optB86b-vdW on r2SCAN geometries run on Pd2Si (palladium silicide) (P-62m), vacancy-assisted La migration, on Pd's site, paired with a vacancy of Pd (remark: the same calculation in r2SCAN missed its lab check; the whole cell distorts, so it may depend on the cell's size) finished: activation energy for diffusion with a frozen-in vacancy concentration = 0.79 eV
r2SCAN+rVV10//rev-vdW-DF2 run on the reaction Hf(NH3)F2* → HfF2* + NH3* on Hf/N-terminated HfN(100) (remark: this method puts whole depositions too far uphill) finished: reaction energy at infinite separation of the adsorbed species = 0.08 eV
HISS run on substitutional C on an O site with added H near the amorphous HfO2/amorphous InGa3Zn2O8 interface, 6.8 Å into the amorphous InGa3Zn2O8 from interface 2 (remark: one site in one model; includes a wider rearrangement of the stack; not checked against measurements) finished: detachment energy of hydrogen as a free atom, with the charge state staying at +2 = 1.69 eV, detachment energy of hydrogen as a free atom, with the charge state staying at +1 = 4.40 eV, detachment energy of hydrogen as a free atom, with the charge state staying at 0 = 3.39 eV, detachment energy of hydrogen as a free atom, with the charge state staying at -1 = 4.23 eV, binding energy of H relative to a free H atom (positive if bound), Fermi level at the CBM of amorphous InGa3Zn2O8 = 3.67 eV
r2SCAN+rVV10 run on Ge dangling bond with two Ge and one Si back-bond near the SiO2/Si0.25Ge0.75(001) interface, the Si0.25Ge0.75 relaxed, 0.5 Å into the Si0.25Ge0.75 from interface 2, total charge 0, reaction: Ge-H + H′2 → Ge-H′ + HH′ (remark: one path at one site in one model; the same calculation in HSE06 missed its lab check) finished: energy of the initial state with respect to a lone neutral passivated site and a free H2 molecule = -0.09 eV, TS energy vs. isolated neutral passivated site + H2(g) = 2.81 eV, energy of the final configuration relative to an isolated uncharged passivated centre and one H2 molecule in vacuum = 0.57 eV
DFT (r2SCAN) run on Co_Sc substitution at the Σ5 (310)[001] STGB in Cu3Au-type Al3Sc, 1.89 solute atoms per nm² finished: minimum Co–Al separation = 2.31 Å, minimum Co–Sc separation = 2.54 Å, Δδ_n (normal expansion, relative to clean GB) = -0.11 Å
DFT (r2SCAN) run on tetragonal ZrO2:Si,Ti (P42/nmc, 3.12% Si and 3.12% Ti relative to all cations), stress-free, one quasi-random Zr30SiTiO64 cell (remark: not checked against measurements) finished: theoretical band gap E_g (counting any defect levels) = 3.8 eV
DFT (r2SCAN) run on amorphous oxide of In and Zn in the atomic ratio 1:5, Zn atom (bonded to 4 O; 3.82 Å from the defect) at an O vacancy (charge +2; the missing O was bonded to 2 In and 2 Zn; nearest metals In at 2.4 Å, In at 2.5 Å, Zn at 2.6 Å, Zn at 2.6 Å and Zn at 3.4 Å) (remark: not checked against measurements; a learned potential made the glass; without the cell's charged background, about 0.2 eV higher per unit of positive charge; with the core hole its sign may differ) finished: initial-state Zn 1s core-level binding energy shift relative to the Zn average in the defect-free film = -0.19 eV, change in the atom's initial-state Zn 1s binding energy on introducing the defect = -0.04 eV
binary-encounter-Bethe (BEB) theory on G0W0 levels//ωB97X-D3(BJ) run on gaseous RhCp(vtms)(CO), name: carbonyl(cyclopentadienyl)(vinyltrimethylsilane)rhodium (remark: not checked against measurements) finished: total electron ionization (EI) cross-section maximum = 40.9 Å², electron energy at which the ionization cross section peaks = 72 eV
r2SCAN+rVV10 run on wurtzite Al0.75Y0.25N(0001) film sandwiched between two W(110) electrodes under short-circuit boundary conditions, 8 cation planes thick, ordered alloy with zigzag chains of the rarer cation, bcc W strained to fit the film, single domain (remark: this method missed its lab check; the electrode is strained by up to 5.4%; an interface reacted; includes any change in the interface's bonding) finished: electron barrier change ΔΦ_n upon polarization switching (away from the electrode minus toward it) = -0.85 eV, effective charge-screening length l_eff = -0.031 Å
optB88-vdW//rev-vdW-DF2 run on splitting of CH3OH* into CH3* and OH* on the (0001) face of ruthenium with preadsorbed oxygen at 5.9 × 10¹⁴ cm⁻², 1.02 nm² cell (remark: the same calculation in rev-vdW-DF2 missed its lab check on clean surfaces' barriers) finished: transition-state energy relative to the adsorbed reactant = 1.93 eV, reverse barrier referenced to the products adsorbed separately = 1.74 eV, TS energy vs. gas-phase reactant = 0.85 eV, E_TS(covered) − E_TS(clean), both relative to the gas phase = -0.04 eV
r2SCAN+rVV10 run on amorphous HfO2 with 6.7 F per nm², ligand transfer F* + SiCl(CH3)3 → Cl* + SiF(CH3)3, which hands Cl to a top Hf atom (originally bonded to 5 F and 1 O), 1.19 nm² cell (remark: one patch of a glass that a learned potential made; the surface is metastable, as it has a lower form) finished: Bader charge on the reacting Hf atom in the transition state = 2.80 e, Bader charge on the reacting F atom in the transition state = -0.82 e, Bader charge on the reacting Si atom in the transition state = 2.93 e, Bader charge on the reacting Cl atom in the transition state = -0.70 e
r2SCAN+rVV10//rev-vdW-DF2 run on OH adsorbed on the O-precovered (14.5 nm⁻²), Si-terminated (112) surface of tetragonal WSi2, 1.24 nm² cell (remark: the same calculation in rev-vdW-DF2 missed its lab check on clean surfaces; the surface itself rearranges; the layer rearranges into a higher form than its reference, and a lower one may exist; the layer has a lower arrangement that the search missed; may include a further rebuilding of the surface) finished: formation energy relative to H2O(g) and H2(g) = -1.90 eV, change in adsorption energy relative to the clean surface (positive = weaker binding) = -0.36 eV
DFT-PBEsol run on Ti on the Ni site at the (111) twin boundary in MnP-type NiSi, 0.88 solute atoms per nm² (remark: not checked against measurements) finished: E_seg at the most stable site vs. the same site type in bulk NiSi (negative if bound) = -1.46 eV
DD-RSH-CAM run on CdI2-type HfS2, Si on the S site (remark: not converged with the cell's size; a lower state may be missing) finished: (+3/+2) CTL above the VBM = 1.57 eV, (+3/+2) CTL below the CBM = 0.49 eV
DFT (r2SCAN) run on a-In–Ga–Zn–O with cation ratio In:Ga:Zn = 3:1:1, In atom (bonded to 6 O; 2.67 Å from the defect) at interstitial H (charge -1; as a hydroxyl; nearest metals Ga at 2.5 Å, In at 2.7 Å, Ga at 2.7 Å, In at 2.9 Å and Ga at 3.1 Å) (remark: not checked against measurements; a learned potential made the glass; it may ionize in a larger cell; metals trap two of the electrons, and in HSE06 such forms are almost never as stable as charge +1; includes a lasting rearrangement of the glass; without the cell's charged background, about 0.2 eV higher per unit of positive charge; with the core hole its sign may differ) finished: initial-state In 1s core-level binding energy shift relative to the In average in the defect-free film = -0.14 eV, change in the atom's initial-state In 1s binding energy on introducing the defect = 0.09 eV
binary-encounter-Bethe (BEB) theory on G0W0 levels//ωB97X-D3(BJ) run on gaseous AuO, name: gold monoxide (remark: not checked against measurements) finished: total electron-impact ionization cross section Q_ion(70 eV) = 8.20 Å², total electron-impact ionization cross section Q_ion(100 eV) = 8.18 Å², total electron-impact ionization cross section Q_ion(200 eV) = 6.85 Å², total electron-impact ionization cross section Q_ion(500 eV) = 4.23 Å², total electron-impact ionization cross section Q_ion(1000 eV) = 2.62 Å²
transition-state theory on ωB97M-V//r2SCAN+rVV10 run on H-covered GaN(0001), reaction GeH4(g) + H* → GeH3* + H2(g) (exchange with a surface group; the molecule's H atom bonds to the surface group's H atom, and the rest of the molecule stays on the surface) at a surface Ga atom, H on three top atoms in four, 1.05 nm² cell (remark: not checked against measurements) finished: base-10 logarithm of the per-site rate (s⁻¹, per free site) of barrier crossing from the gas at 1 Torr and 700 °C = -0.4, base-10 logarithm of the per-site rate (s⁻¹, per free site) of barrier crossing from the gas at 1 Torr and 900 °C = 0.3, base-10 logarithm of the per-site rate (s⁻¹, per free site) of barrier crossing from the gas at 1 Torr and 1100 °C = 0.8, base-10 logarithm of the rate constant (s⁻¹) at 700 °C, with the adsorbed state as the initial state = 5.2
HSE06 on r2SCAN+rVV10 geometries run on monolayer of PtSe2 atop a polar In2Te3 monolayer isostructural with α-In2Se3, 2×2 on √3×√3 cells, rotated by 30°, the polar layer strained to fit, the polar layer's dipole away from PtSe2, which lies on its sixfold side (remark: not checked against measurements) finished: valence band maximum relative to the vacuum above (at 0.40 of the way from Γ to K in the supercell's folded zone) = -5.920 eV, layer 1 character of the valence-band maximum (bottom layer = 1) = 100 %, layer 2 character of the valence-band maximum (bottom layer = 1) = 0.00 %, conduction band minimum relative to the vacuum above, at M in the supercell's folded zone = -4.728 eV, layer 1 contribution to the CBM (layers counted from the bottom) = 92 %, layer 2 contribution to the CBM (layers counted from the bottom) = 8 %
ωB97M-V/SMD//B3LYP-D4 run on NH3-promoted hydrolytic cleavage of the Si–O bond of Si(NH2)2(OH)-OSiH3 (a cluster representing silicon oxynitride) in water, 3 further explicit waters, etchant at 1 mol/L, associative path (remark: this method missed its lab check) finished: G_rel of the 3rd intermediate (adduct, T = 25 °C, zero at isolated reactants) = -6.3 kJ/mol, ΔG_TS4 relative to the sum of the isolated reactants (transfer of 2 H, T = 25 °C) = 31.6 kJ/mol, free energy of the adduct INT4 relative to the isolated reactants at 25 °C = 17.5 kJ/mol, Gibbs energy of the fifth transition state relative to the separated reactants (Si-O forms, 25 °C) = 60.8 kJ/mol, G_rel of the 5th intermediate (adduct, T = 25 °C, referenced to separated reactants) = -15.2 kJ/mol, free-energy change at 25 °C on going from the separated reactants to the sixth transition state (cleavage of the Si-O bond) = 52.3 kJ/mol
HSE06 on r2SCAN geometries run on bulk AlAs (F-43m) in which 3.12% of the aluminum sites are occupied by beryllium (impurity density 6.8×10²⁰ cm⁻³), periodic array of neutral dopants, at the undoped r2SCAN lattice, no spin-orbit coupling (remark: not checked against measurements) finished: depth of the Fermi level below the VBM (pristine host, same hole density, compensating jellium) = 0.153 eV
TASK on r2SCAN geometries run on Sb-substituted diamond (Fd-3m, Sb/(Sb+C) = 3.12%, Sb content 5.5×10²¹ cm⁻³), periodic array of neutral dopants, at the undoped r2SCAN lattice, no spin-orbit coupling (remark: not checked against measurements; the Fermi level is uncertain) finished: Fermi level relative to the conduction band minimum = 0.580 eV
RPBE run on single germanium atom on the (0001) face of magnesium (remark: the same calculation in r2SCAN+rVV10 missed its lab check on barriers) finished: adatom migration barrier for hopping in the most favorable direction = 0.091 eV, adatom–substrate atom exchange barrier = 0.429 eV
DFT-PBEsol run on α-cristobalite SiO2(101) with 4.9 single silanols per nm², band of the O-H stretch of weakly hydrogen-bonded OH bonded to Si (one mode per cell) at the reacting site before the step Si-O-H* + HfCl4 → Si-O-HfCl3* + HCl (earlier: SiCl4 binds at O-H and loses Cl as HCl, then H2O replaces the grafted group's Cl with OH, releasing HCl (three times)), 1.6 nm² cell (remark: not checked against measurements) finished: per-cell infrared absorption intensity for light polarized normal to the surface = 2.8 km/mol
transition-state theory with Eckart tunneling on CCSD(T)//ωB97X-D3(BJ) run on gas-phase reaction CuCl + GeH3 → Cu + GeH3Cl (remark: not checked against measurements; overstated, as the saddle lies below the reactants; its basis overbinds saddles with such heavy atoms, so the barrier is probably too low) finished: log10(k_∞/cm³ molecule⁻¹ s⁻¹) at 100 °C = -9.5, log10(k_∞/cm³ molecule⁻¹ s⁻¹) at 200 °C = -9.8, log10(k_∞/cm³ molecule⁻¹ s⁻¹) at 300 °C = -10.1, log10(k_∞/cm³ molecule⁻¹ s⁻¹) at 400 °C = -10.4